Calculated properties

formula; system; theory; remark; result
the gas-phase dissociation Mn(NH2)(CO)3⁺ → Mn(NH2)(CO)2⁺ + CO; -; ωB97M-V//ωB97X-D3(BJ); "not checked against measurements; unsure, as CCSD(T) disagrees; a ground state's spin is unsure"; dissociation energy D_0 0.56 eV
gaseous AlH(nBu); name: butylhydridoaluminium; binary-encounter-Bethe (BEB) theory on G0W0 levels//ωB97X-D3(BJ); not checked against measurements; "total electron impact ionisation cross-section at 8 eV 0.160 Å²; total electron impact ionisation cross-section at 10 eV 0.634 Å²; total electron impact ionisation cross-section at 12 eV 1.33 Å²; total electron impact ionisation cross-section at 15 eV 3.31 Å²; total electron impact ionisation cross-section at 20 eV 7.08 Å²; total electron impact ionisation cross-section at 30 eV 12.1 Å²"
Si(CH3)3(OCH3) + CH3OH → Si(CH3)2(OCH3)2 + CH4 (gas-phase protonolysis); -; ωB97X-D3(BJ); -; "entropy change from separated reactants to the transition state on the singlet potential energy surface at 298 K and 1 bar -178.2 J/(mol K); ZPE correction to the singlet barrier height measured from the isolated reactants -1.7 kJ/mol"
In-Ga-O in the amorphous phase (In:Ga at. ratio 1:2); "O atom (bonded to 1 In and 2 Ga; 2.83 Å from the defect) at an O vacancy holding one H (charge -1; as H on metal; the missing O was bonded to 2 In and 2 Ga; nearest metals In at 1.8 Å, Ga at 2.0 Å, In at 2.1 Å, Ga at 2.5 Å and Ga at 3.7 Å)"; HSE06 on r2SCAN geometries; "such values missed their lab check; a learned potential made the glass; metals trap two of the electrons, and in HSE06 such forms are almost never as stable as charge +1"; ¹⁷O QCC (C_Q) 5.07 MHz
amorphous oxide with a metal composition of In:Ga:Zn = 1:3:2; "Zn atom (bonded to 4 O; 3.98 Å from the defect) at an O vacancy with one H 2.1 Å away (charge -1; as H on metal; the missing O was bonded to 1 In, 1 Ga and 1 Zn; the metals nearest to the vacant site are Zn at 1.5 Å, Ga at 1.6 Å, In at 2.4 Å, Ga at 3.1 Å and Zn at 3.3 Å)"; LAK on r2SCAN geometries; "such values missed their lab check; a learned potential made the glass; the structure isn't a minimum in HSE06; metals trap two of the electrons, and in HSE06 such forms are almost never as stable as charge +1"; ⁶⁷Zn C_Q 13.2 MHz
Be interstitial in a-Ta50C25N25; relaxed from the largest voids, mean over sites; r²SCAN; "not checked against measurements; a learned potential made the glass; the glass settled further at some sites; an estimate, as the glass settled further at some sites"; heat of solution relative to bulk Be -0.21 eV
In-Zn-O in the amorphous phase (In:Zn at. ratio 5:1); O atom (bonded to 3 In and 1 Zn at 2.14 to 2.44 Å), defect-free, quenched sample 4; LAK on r2SCAN geometries; "such values missed their lab check; a learned potential made the glass"; ¹⁷O QCC (C_Q) 3.28 MHz
In-Ga-O in the amorphous phase (In:Ga at. ratio 2:1); O atom (bonded to 2 In and 2 Ga at 1.88 to 2.31 Å), defect-free, quenched sample 8; LAK on r2SCAN geometries; "such values missed their lab check; a learned potential made the glass"; ¹⁷O QCC (C_Q) 2.76 MHz
heterobilayer of ZrSSe over SnS2, stacked AbC AcB, with atomic planes Se, Zr, S from the bottom up in the upper layer; sites lettered from the bottom, anions in capitals, strained to a common lattice; HSE06-D3(BJ) on r2SCAN+rVV10 geometries; not checked against measurements; potential step ΔV (upper minus lower vacuum) 96.0 mV
intermediate of the gas-phase reaction Ru(C2H5)Cp(CO)2 + Si(OH)(CH3)(OSiH3)2 → Ru(OSi(CH3)(OSiH3)2)Cp(CO)2 + C2H6; "singlet, in which the incoming O or N is bound to a CO's carbon, off the path; second reactant: a molecular model of a silanol beside a methyl; surface modeled: a low-k organosilicate"; ωB97X-D3(BJ); -; "ruthenium–carbon distance for the bond that the reaction cleaves 2.58 Å; Ru-C Mayer bond order (bond broken by the reaction) 0.25; hydrogen–oxygen distance for the bond that the reaction cleaves 3.44 Å; H-O Mayer bond order (bond broken by the reaction) 0.00; Ru-O internuclear distance for the bond formed in going from reactants to products 2.88 Å; Mayer bond order of the new Ru–O bond made by the reaction 0.00"
Ca-substituted perovskite SrTiO3 (4 Ca on Sr sites per 8 formula units); one quasi-random cell, (111) film at -2% biaxial strain, space group P1; r2SCAN+rVV10; not checked against measurements; "effective coordination number (ECN) of calcium 8.2; maximum calcium offset with respect to its site in the ideal structure 0.13 Å; average distance from Ti to its bonded neighbors 1.939 Å; min. Ti bond length 1.902 Å; effective coordination number (ECN) of titanium 6; maximum titanium offset with respect to its site in the ideal structure 0.04 Å"
GaAs (F-43m) with Sn on 3.12% of the As sites (6.9×10²⁰ cm⁻³); periodic array of neutral dopants, at the undoped r2SCAN lattice, no spin-orbit coupling; TASK on r2SCAN geometries; not checked against measurements; number of free holes per dopant atom 1